Ti grain boundary diffusion along the Σ9 (221)[1-10] symmetric tilt boundary in fcc Al by RPBE (remark: the same calculation in r2SCAN missed its lab check) -> energy of the segregated solute minus that at its most stable site in bulk Al 0.08 eV